{"compound": "tetragonal CdIn₂Se₄", "space_group": "I4̄2m", "method": "r²SCAN+rVV10", "elastic constant (C11) [GPa]": 50.3, "elastic constant (C12) [GPa]": 36.9, "elastic constant (C13) [GPa]": 26.1, "elastic constant (C33) [GPa]": 44.0, "elastic constant (C44) [GPa]": 21.5, "elastic constant (C66) [GPa]": 31.9}
{"compound": "La3YBi3", "space_group": "P213", "method": "r²SCAN+rVV10", "states at the Fermi level [per eV per atom]": 0.57}
{"compound": "Zn(VO)2(PO4)2", "space_group": "Fdd2", "method": "HSE06", "calculated band gap [eV]": 3.13}
{"compound": "cubic BrCu₆LuO₈", "space_group": "Fm3̄m", "method": "r2SCAN", "wavelength (dip in reflectance) [nm]": 570, "reflectance (dip in reflectance) [%]": 25}
{"compound": "K2CdP2O6", "space_group": "C2/m", "method": "r2SCAN", "mean electron effective mass [m_e]": 0.60}
{"compound": "tetragonal CaIn₂Sc", "space_group": "P4/mmm", "method": "r2SCAN", "plasma frequency [eV]": 4.22, "rms Fermi velocity [×10⁵ m/s]": 7.65, "resistivity times mean free path [×10⁻¹⁶ Ω m²]": 22.7, "lowest plasma frequency [eV]": 2.89, "highest plasma frequency [eV]": 4.74, "resistivity times mean free path along best axis [×10⁻¹⁶ Ω m²]": 18.6}
{"compound": "tetragonal Mg₄NbPd₅", "space_group": "P4/mmm", "method": "r2SCAN", "unscreened plasma energy of free electrons [eV]": 5.24, "least unscreened plasma energy over polarisations [eV]": 5.11, "plasmonic quality −ε1/ε2 at 633 nm": 0.66, "sunlight absorbed by an opaque piece [%]": 31, "daylight through a 10 nm film [%]": 31, "width of hyperbolic range [eV]": 0.00}
{"compound": "tetragonal BaP₂Rh₄", "space_group": "P4₂/mnm", "method": "r2SCAN", "reflectance (450 nm) [%]": 56, "reflectance (550 nm) [%]": 61, "reflectance (633 nm) [%]": 62, "reflectance (650 nm) [%]": 63}
{"compound": "trigonal AgCl₆ThTl", "space_group": "P3̄1c", "method": "r²SCAN shifted to the HSE06 gap+SOC", "onset of direct absorption at 1 per μm [eV]": 4.87, "calculated onset above band gap [eV]": 0.23, "onset of direct absorption at 10 per μm [eV]": 5.24, "direct absorption at 589 nm [per μm]": 0.00, "efficiency of an ideal solar cell 0.5 μm thick by direct absorption [%]": 0.0}
{"compound": "Sc3Ni6Zn2", "space_group": "Im-3m", "method": "r2SCAN", "electrons per atom (filled shells, Sc 3d)": 1.9, "band centre from the Fermi level (filled shells, Sc 3d) [eV]": -2.22, "electrons per atom (filled shells, Ni 3d)": 8.9, "band centre from the Fermi level (filled shells, Ni 3d) [eV]": -2.06, "electrons per atom (filled shells, Zn 3d)": 9.9, "band centre from the Fermi level (filled shells, Zn 3d) [eV]": -7.41}
{"compound": "triclinic AuCu₃F₈", "space_group": "P1̄", "method": "HSE06", "sizes of the largest moments within atomic spheres (Cu) [μB]": 0.82, "sizes of the largest moments within atomic spheres (Au) [μB]": 0.59}
{"compound": "orthorhombic MnRbS₃Th", "space_group": "Cmcm", "method": "r²SCAN+rVV10", "site moments (Mn) [μB]": 3.68, "site moments (Th) [μB]": -0.07}
{"compound": "Sr2Pd3Bi", "space_group": "R-3m", "method": "r2SCAN", "reflectance (450 nm) [%]": 51, "reflectance (550 nm) [%]": 59, "reflectance (633 nm) [%]": 59, "reflectance (650 nm) [%]": 58}
{"compound": "orthorhombic GaNd₃O₆", "space_group": "Cmc2₁", "method": "r²SCAN shifted to the HSE06 gap", "refractive index at long wavelengths": 1.95, "electronic permittivity": 3.79, "refractive index at 589 nm": 1.98, "birefringence at long wavelengths": 0.023, "birefringence at 589 nm": 0.025, "Abbe number": 42}
{"compound": "tetragonal Mg₃Pt₄Ti", "space_group": "P4/mmm", "method": "r2SCAN", "nearest neighbours (Mg–Pt) [Å]": 2.72, "nearest neighbours (Ti–Pt) [Å]": 2.72}
{"compound": "orthorhombic Al₃Sc₇", "space_group": "Immm", "method": "r2SCAN", "states at the Fermi level [per eV per atom]": 0.83}
{"compound": "tetragonal Ga₂MnNi₃", "space_group": "P4/mmm", "method": "r2SCAN", "colour CIELAB (L*)": 73, "colour CIELAB (a*)": 2, "colour CIELAB (b*)": 6, "colour CIELAB (C*)": 7}
{"compound": "cubic Be₁₃Tb", "space_group": "Fm3̄c", "method": "r2SCAN", "formation energy [eV/atom]": -0.20}
{"compound": "LaTiPt2Zn", "space_group": "I-4m2", "method": "r2SCAN", "interband ε2 (3 eV)": 13, "interband ε2 (5 eV)": 8.1}
{"compound": "tetragonal Bi₈Cu₃La₄", "space_group": "P4̄m2", "method": "r²SCAN+rVV10", "nearest neighbours (Cu–Bi) [Å]": 2.67, "nearest neighbours (La–Cu) [Å]": 3.22, "nearest neighbours (Bi–Bi) [Å]": 3.23}
{"compound": "monoclinic Al₂La₃Pt₄", "space_group": "C2/m", "method": "r2SCAN", "elastic constant (C44) [GPa]": 8.1, "elastic constant (C55) [GPa]": 30.6, "elastic constant (C66) [GPa]": 27.9, "elastic constant (C15) [GPa]": -0.5, "elastic constant (C25) [GPa]": -2.2, "elastic constant (C35) [GPa]": 2.9}
{"compound": "trigonal AgMoNbO₆", "space_group": "P3̄1c", "method": "r2SCAN", "bulk over shear modulus": 3.10, "longitudinal sound speed [km/s]": 4.65, "transverse sound speed [km/s]": 2.21, "mean sound speed [km/s]": 2.48, "Debye temperature [K]": 315, "minimum lattice thermal conductivity [W/(m K)]": 0.92}
{"compound": "monoclinic PuTe₃Tl₂", "space_group": "C2/m", "method": "r²SCAN+rVV10", "calculated band gap [eV]": 0.00}
{"compound": "monoclinic Br₄OPaTl", "space_group": "C2/m", "method": "r²SCAN+rVV10", "hole mass (at 3° from the normal to the ab plane) [m_e]": 1.2, "hole mass (at 3° from a) [m_e]": 3.0, "hole mass (along b) [m_e]": 3.3}